Q: What does DFT (PBEsol) give for Be₂GePbP₄ (I4̄)?
A: The lowest optical-branch frequency at the BZ center (negative for an imaginary mode) is 91.98 cm-1.

Q: What does DFT (PBEsol) give for InSiP (R3m)?
A: The elastic-constant Debye temperature T_D is 358.5 K and the hole effective mass (harmonic mean over directions) is 0.206 m0.

Task: estimate the r2SCAN+D3(BJ)-ATM+SOC result for Sc₃ZnIn₃Si₂ (P6̄2m).
Answer: DOS within ~0.2 eV of E_F 0.523 states/eV per atom

Task: estimate the r2SCAN+rVV10 result for ordered KCaI₀.₅Br₂.₅ (P1).
Answer: ΔE_f -2.30 eV atom⁻¹

Q: What does HSEsol give for Os2N (P63/mmc)?
A: The calculated band-gap energy is 0.00 eV.

Task: estimate the hybrid DFT (HSE06) result for CaPbSeO₆ (P312) (remark: without LO-TO splitting).
Answer: top zone-centre optical mode 699 cm-1

Task: estimate the SevenNet-l3i5 (machine-learned potential) result for Hf2CAs (P63/mmc).
Answer: bulk modulus B 169 GPa

Q: What does DFT (PBEsol) give for Sr₂CaO₃ (P3̄m1)?
A: The polarization-averaged long-wavelength refractive index is 1.974 and the optical birefringence (extraordinary minus ordinary) is 0.002.